DFT results

Compound; Case; Functional; Remark; Mean length of the stretching bonds [Å]
alpha-cristobalite SiO2 (101) surface carrying 4.9 × 10¹⁴ single silanols/cm²; band of the antisymmetric Si-H stretch of SiH3 bonded to O (one mode per cell) at the reacting site after the step Hf-O-H* + SiH3(NiPr2) → Hf-O-SiH3* + HNiPr2 (earlier: HfCl4 binds at O-H and loses Cl as HCl, then H2O replaces the grafted group's Cl with OH, releasing HCl (three times)), cell area 1.6 nm²; rev-vdW-DF2; the product may have lower forms; 1.493